Within LAK, Ba3Pd6P3SbAs2 in Cm (remark: doubtful: it includes the strain energy of another functional's geometry) is found to have a ΔE_mix vs. P4mm BaPd2PAs and P4mm BaPd2PSb of 5.220 meV per atom.